## Cd4AsSe2I in Aem2
DFT (r2SCAN) results
effective mass of electrons: 0.08 m_e